Calculated properties

compound & symmetry & case & method & remark & result & measured \\
\hline
ordered SnS1.5Te0.25Se0.25 & R3m & - & DFT (PBEsol) & - & G_Hill 23.19 GPa; Young's modulus E in the Hill approximation 57.98 GPa; highest zone-center phonon frequency of the computed cell 298.9 1/cm; mixing enthalpy with respect to R-3m Sn2S3Se and R-3m Sn2S3Te 3.183 meV/atom & - \\
W2Mo5 & C2/m & (100) slab, 9.4 Å film & DFT-LDA & - & theoretical VBM–CBM gap 0.0 eV & - \\
osbornite (titanium nitride) & - & (001) slab, 14.6 Å film & DFT-LDA & - & vacuum work function 3.2 eV & TiN (Fm-3m): work function = 4.7 eV \\
Pd6GeSi2 & P-62m & - & DFT (PBEsol) & - & density of states within about 0.2 eV of the Fermi energy 0.225 states/eV per atom & - \\
ordered Ge0.5Sn0.5C & R3m & (11-20) slab, 5.1 Å film & DFT (PBE) & - & average nearest-neighbor distance 1.746 Å; geometric slab thickness excluding atomic radii 4.356 Å; minimum nearest-neighbour distance 1.318 Å & - \\
θ-Al2O3 & C2/m & (100) surface, 17.4 Å film & r2SCAN meta-GGA & - & ionization potential 7.1 eV & - \\
CaAsTe3 & R-3 & two-dimensional crystal, 3 layers & HSE06@PBE & - & electron affinity χ 4.6 eV & - \\
hcp rhodium & P63/mmc & - & revPBE & doubtful & average vF 3.532 10⁵ m/s & - \\